First-principles data

Task: estimate the PET-OMat-S+D3(BJ) (machine-learned potential) result for cubic Zr3SiO8 (P-43m) (uniaxially strained by +2.4% along [110]).
Answer: E(ε) − E(0) 4.372 meV per atom and σ (uniaxial, tension positive) 5.497 GPa

Q: What does MACE-MPA-0 (machine-learned potential) give for tetragonal Sr3NbTi2O9 (P4/mmm) ((001) biaxial strain, ε = -3%)?
A: The E(ε) − E(0) is 29.06 meV per atom and the mean in-plane stress (negative in compression) is -12.99 GPa.